Calculated properties

[GGA-PBEsol] NiTaF6 [Fm-3m], on the lattice of PdTaF6: net magnetic moment μ = 0.12 μ_B/atom
[WC] Cr₂TeO₆ [P4₂/mnm, #136], FM: net magnetic moment μ = 0.67 μ_B/atom
[HSE] L21 GdAg₂In: net magnetic moment μ = 1.79 μ_B/atom
[GGA-PBEsol] GdPtSi [I4₁md, #109]: net magnetic moment μ = 2.37 μ_B/atom
[HSE] LaNd₂SnO [P4/mmm, #123], +2% biaxial strain in (001), no Poisson relaxation (remark: doubtful: the run may have ended in a false, metastable or unconverged electronic or spin state): net magnetic moment μ = 1.61 μ_B/atom
[GGA-PBEsol] BaCo₂Si [P6₃/mmc, #194], biaxial ε∥ = -2.4%, (0001) plane: net magnetic moment μ = 0.25 μ_B/atom
[PBEsol+SOC] C8H5NiS5 [P21], at 3 GPa: net magnetic moment μ = 0.05 μ_B/atom
[B3PW91] CuP₂MoSe₆ [C2, #5]: net magnetic moment μ = 0.30 μ_B/atom
[HSE06+D3(BJ)] α-O [C2/m], started as C2/m: net magnetic moment μ = 1.00 μ_B/atom
[GGA-PBEsol] GdYIn2Al4 [P4/mmm]: net magnetic moment μ = 0.86 μ_B/atom
[GGA-PBEsol] Co3Pt8 [C2/m]: net magnetic moment μ = 0.77 μ_B/atom
[r²SCAN] K₃NiO₂ [P4₂/mnm, #136], biaxial ε∥ = -3%, (110) plane: net magnetic moment μ = 0.17 μ_B/atom